Compound, Space group, System, Method, Remark, Result
low-density amorphous InGaZnO₄ (4.75 g/cm³), -, "O atom (bonded to 1 In, 1 Ga and 1 Zn at 1.82 to 2.13 Å) (the higher in coupling of 2 such), undefected host, quenched structure no. 2", r²SCAN with semicore states, such values missed their lab check; a learned potential made the glass, ¹⁷O NMR quadrupolar coupling parameter C_Q 5.40 MHz
reaction Ti(CH3CH(CH3)O)2N* → Ti(CH3CH(CH3)O)2* + N* on N/Ti-terminated TiN(100), -, -, rev-vdW-DF2, this method missed its lab check, forward activation barrier from the adsorbed reactant 2.68 eV
alpha-aluminum oxide, -, "substitutional phosphorus impurity at the aluminum site, charge state +2", r2SCAN meta-GGA, "such values missed their lab check, which had only other elements", "initial-state Al 2p core-level shift ΔE_B with respect to the perfect crystal for the atom at 2.7 Å from the defect centre 0.99 eV; initial-state Al 2p core-level binding-energy shift relative to the perfect crystal, averaged over 3 atoms 2.8 Å from the defect center 0.86 eV; initial-state Al 2p core-level binding-energy shift relative to the perfect crystal, averaged over 3 atoms 3.3 Å from the defect center 0.88 eV; initial-state Al 2p core-level shift ΔE_B with respect to the perfect crystal for the atom at 3.6 Å from the defect centre 0.81 eV"
the reaction star-C4* → CCC* + C* on Al-terminated γ-TiAl(110), -, star-C4: three bare carbon atoms around a fourth, RPBE//rev-vdW-DF2, -, forward activation barrier from the adsorbed reactant 1.09 eV
gas-phase ligand exchange MoH2Cp2 + Al(C2H5)3 → MoH(C2H5)Cp2 + AlH(C2H5)2, -, -, r²SCAN-D4//ωB97X-D3(BJ), not checked against measurements, singlet TS enthalpy relative to isolated reactants (T = 298 K) 129.8 kJ mol⁻¹
the gas-phase dissociative electron attachment e⁻ + BFI → BI + F⁻, -, -, PBE0-D3(BJ)//ωB97X-D3(BJ), not checked against measurements, 0 K thermochemical limit for the reaction 2.59 eV
Zn segregated to the Σ3 (112)[11̄0] coherent twin STGB in body-centred cubic Mo, -, "replacing Mo, 1.37 solute atoms per nm²", r2SCAN meta-GGA, -, shortest zinc-molybdenum distance 2.69 Å; Bader charge q_B of the Zn impurity -0.20 e; dilation normal to the GB plane relative to the clean GB -0.02 Å
non-crystalline Ta₂O₅ with 4.7 surface OH groups per square nanometer, -, "reaction O-H* + Ru(EtCp)2 → O-Ru(EtCp)* + EtCpH (Ru(EtCp)2 = bis(ethylcyclopentadienyl)ruthenium) at a full inhibitor layer of acetic acid (bound by AcOH + OH* → C2H3O2* + H2O; 3.9 per nm²), less one molecule per cell,, 1.27 nm² supercell, gas pressure 10 Pa", transition-state theory on optB88-vdW//r²SCAN+rVV10, not checked against measurements; one patch of a glass that a learned potential made; other bonds change too; the slab has a lower form; with estimated vibrations, E_A (Arrhenius) for volatile product desorption at 250 °C 1.35 eV; log10 k_des (k_des in s⁻¹) for the gaseous product at 250 °C 6.7
gaseous SnMe3(OH)⁺, -, "doublet, cation of: hydroxotrimethyltin", ωB97X-D3(BJ), -, maximum C-Sn-O angle 115 °
interstitial boron impurity at a Σ5 [001](210) symmetric tilt boundary in NiAl (CsCl structure), -, 5.45 at/nm² of solute, LAK + Landauer transport, the same calculation in r2SCAN missed its lab check on pure metals' clean boundaries; the solute changed the boundary's structure; may not be converged, solute contribution to the specific grain boundary resistance 0.205 fΩ m²; resistance–area product (RA) 1.06 fΩ m²; R̄ 51.7 %; Landauer G/A 0.4898 ×10¹⁵ S/m²
tetragonal perovskite PTO, -, substitutional germanium impurity at the lead site, r2SCAN meta-GGA, -, Bader charge of the Ge atom in charge state +2 2.35 e; Bader charge of the Ge atom in charge state +1 1.86 e; Bader charge of the Ge atom in charge state 0 1.37 e
the gas-phase abstraction HfCl4 + H → HfCl3 + HCl, -, -, r²SCAN-D4//ωB97X-D3(BJ), the same calculation in ωB97M-V missed its lab check on activation energies; the saddle lies below the separated products; strong spin-orbit coupling is left out, "Δ‡H at 298 K (doublet PES, referenced to separated reactants) 63.0 kJ mol⁻¹"
Al(CH₃)₃* fragmentation step giving Al(CH₃)₂* + CH₃* on an Cu(111) slab, -, -, harmonic transition-state theory on RPBE//rev-vdW-DF2, "only an estimate, as no saddle converged; the reactant is unbound in this method, so this means little", log₁₀ of the forward rate constant k_f (s⁻¹) at 200 °C 10.4; log₁₀ of the forward rate constant k_f (s⁻¹) at 300 °C 10.9; log₁₀ of the forward rate constant k_f (s⁻¹) at 400 °C 11.2
amorphous Ga-Zn oxide (Ga:Zn = 1:1), -, "Zn atom (bonded to 5 O at 1.92 to 2.38 Å), defect-free, quenched sample 2", HSE06 on r²SCAN geometries, such values missed their lab check; a learned potential made the glass, ⁶⁷Zn quadrupole coupling C_Q (eQV_zz/h) -25.9 MHz
"D022 Al3Ti(112) with 16.4 O atoms per nm², deposited at random and annealed", -, "average of 2 samples, 110 Å² surface supercell", r2SCAN meta-GGA, -, mean Al–O bond distance across the interface between added atoms and substrate 1.81 Å; mean Ti–O bond distance across the interface between added atoms and substrate 1.98 Å
gas-phase reaction AlH2(NEtMe) → AlH2 + NEtMe, -, -, CCSD(T)//PBE0-D3(BJ), not checked against measurements, bond dissociation energy at 298 K (as an enthalpy) 400.8 kJ mol⁻¹
amorphous 5:1:6 indium-gallium-zinc oxide, -, "O atom (bonded to 3 In and 1 Zn at 1.99 to 2.31 Å), undefected host, quenched structure no. 2", r²SCAN with semicore states, such values missed their lab check; a learned potential made the glass, ¹⁷O NMR quadrupolar coupling parameter C_Q -2.40 MHz
wurtzite GaN with 25% Sr and 25% Zr on the cation sublattice, -, "cell and ions relaxed to zero stress, one Ga₂₄Sr₁₂Zr₁₂N₄₈ SQS cell, single ferroelectric domain", HSE06 hybrid DFT, the same calculation in r2SCAN+rVV10 missed its lab check, "piezoelectric charge constant d33 20.2 pm/V; piezoelectric charge constant d31 -7.3 pm/V; piezoelectric charge constant d15 -4.4 pm/V; effective piezoelectric coefficient d33,f of a clamped film along c 11.57 pm/V"
ScAl₇N₈, "Cm, #8", "substitutional chlorine impurity at the nitrogen site, ordered compound, not a random alloy, Wyckoff site 2a, 4 × Al at d_avg = 1.94 Å, Δμ_i = 0 for every element i (relative to the pure element)", HSE06 hybrid DFT, not converged with the cell's size; not checked against measurements, E_form at the VBM (q = -1) 11.38 eV
amorphous SiO2 with 4.1 OH per nm², -, "C atom (in C5H5Hf; bonded to H, 2 C and Hf; one of 5 alike) of the adsorbed product of the step O-H* + (O)2Hf(C5H5)(NMe2)* → (O)3Hf(C5H5)* + HNMe2 (earlier: HfCp(NMe2)3 binds at O-H and loses NMe2 as HNMe2, then the grafted group loses NMe2 as HNMe2 to another O-H), coverage 0.69 per nm²", r²SCAN+rVV10, "one small patch, and a learned potential made the glass; the surface is metastable, as it has a lower form; the product may have lower forms", d_C-H 1.08 Å; min. C-C bond distance 1.41 Å; largest bond length d(C–C) 1.42 Å; d_C-Hf 2.50 Å; height relative to the topmost heavy atom of the surface before adsorption 2.1 Å
ZrAl, "Cmcm, #63", Al-rich by 0.2 at.%, RPBE + transition-state theory with r²SCAN vibrations, the same calculation in r2SCAN missed its lab check on diffusion in compounds; a lower path may exist, "activation energy for net-transport (non-tracer) diffusion of Zr along the c axis at 300 °C 3.45 eV; log10 D_Zr (cm²/s) at 100 °C, ∥ c, net transport, not tracer -49.2; log10 D_Zr (cm²/s) at 300 °C, ∥ c, net transport, not tracer -33.3; log10 D_Zr (cm²/s) at 400 °C, ∥ c, net transport, not tracer -28.7"
"Si0.5Ge0.5(100)-(2×1), with one H on each dimer atom", -, "O atom (in OH; bonded to H, and to Si of the surface; one of 2 alike) of reacted H2O2 (split into 2 × OH (on Si)), coverage 0.82 per nm²", r²SCAN+rVV10, one random arrangement of the alloy; other products may be lower, d_O-H 0.97 Å; adsorbate–surface O–Si bond length 1.64 Å; height relative to the topmost heavy atom of the surface before adsorption 1.4 Å
gas-phase dissociative electron attachment e⁻ + ZnMe(SiCl3) → Zn(SiCl3)⁻ + CH3, -, -, B2GP-PLYP-D3(BJ)//ωB97X-D3(BJ), not checked against measurements, 0 K thermochemical limit for the reaction 0.58 eV
reaction NbS₂⁺(g) → NbS(g) + S⁺(g), -, -, ωB97M-V//ωB97X-D3(BJ), not checked against measurements, fragmentation energy at 0 K 7.35 eV